Calculated properties

Compound, Space group, Case, Method, Result, measured
rhombohedral HgNi4Mn2Ge, #166, -, DFT-PBE, total magnetic moment per atom 1.04 μB/atom, -
21R-silicon carbide, -, +2.25% shear strain between [11-20] and [1-100], GFN1-xTB (tight binding), harmonic average of the effective mass of holes over crystal directions 1.086 m0, unstrained SiC (phase not stated): hole mass 1 m_e